Simulation summary

ruthenium monosilicide [P4/nmm] | GGA-PBEsol | N(E) within ~0.2 eV of EF 0.501 states/eV per atom | mean Fermi velocity ⟨vF⟩ 3.784 10⁵ m/s
MoSi2-type AlAu₂ [I4/mmm], fixed MnAu₂ cell | r²SCAN | N(E) within ~0.2 eV of EF 0.237 states/eV per atom | mean Fermi velocity ⟨vF⟩ 12.02 10⁵ m/s
B1 germanium carbide | PBE+D3(BJ) | N(E) within ~0.2 eV of EF 0.415 states/eV per atom | mean Fermi velocity ⟨vF⟩ 6.842 10⁵ m/s | total energy with respect to the P63/mmc structure 284.2 meV/atom
SnPdSe4 [P2/m] | vdW-DF (remark: doubtful: it relaxed to a cell whose proportions differ from the given one's by over 8%) | N(E) within ~0.2 eV of EF 0.116 states/eV per atom
Ag₂Mg₂CO [R3m], under biaxial strain of +1.6% in the (0001) plane, other dimensions fixed | GGA-PBEsol | N(E) within ~0.2 eV of EF 0.324 states/eV per atom | E_strain 3.493 meV/atom | average in-plane stress (tensile positive) 2.288 GPa
TeMoO₆, atomically thin sheet | GGA-PBE (remark: doubtful) | N(E) within ~0.2 eV of EF 0.217 states/eV per atom
FeNi [P3m1], fixed RuNi cell | GGA-PBE | N(E) within ~0.2 eV of EF 1.174 states/eV per atom | spin polarization around the Fermi energy -70.40 % | largest local magnetic moment (spin contribution) 2.697 Bohr magnetons | directionally averaged bare plasma frequency 5.320 eV | intraband plasma frequency ωp (E ∥ ab) 5.616 eV | Drude plasma frequency for light polarized along c 4.670 eV; vs expt.: unstrained Fe0.5Ni0.5 (alloy, Fm-3m): ordered moment 2.54 μB (single crystal, for Fe, 300 K, disordered, neutron scattering)
GeSi₂C₂Sn [Imm2], under biaxial strain of +1.5% in the (010) plane, other dimensions fixed | TPSS | N(E) within ~0.2 eV of EF 0.266 states/eV per atom
B11 ZrAg [P4/nmm] | GGA-PBEsol | N(E) within ~0.2 eV of EF 0.560 states/eV per atom | mean Fermi velocity ⟨vF⟩ 4.956 10⁵ m/s
W₆PtAl [Pm3̄], under biaxial strain of +1.5% in the (001) plane, other dimensions fixed | LDA+SOC | N(E) within ~0.2 eV of EF 0.548 states/eV per atom
LaAgZn [P6̄m2], uniaxial strain ε = +2% along [112̄0] | r²SCAN | N(E) within ~0.2 eV of EF 0.642 states/eV per atom
TiTaCu₆ [Pmm2] | rSCAN | N(E) within ~0.2 eV of EF 0.453 states/eV per atom